Simulation summary

With DFT (r2SCAN), we obtain for an O atom (bonded to 1 Ga and 3 Zn; 2.95 Å from the defect) at an O vacancy (charge 0; the missing O was bonded to 1 In, 1 Ga and 2 Zn; nearest metals Zn at 1.5 Å, Ga at 2.0 Å, Zn at 2.3 Å, In at 2.9 Å and Ga at 3.3 Å) in amorphous InGaZnO4 (a-InGaZnO4) (remark: such values missed their lab check; a learned potential made the glass) a NQCC C_Q for ¹⁷O of 2.49 MHz and an asymmetry parameter η of the electric field gradient tensor of 0.46.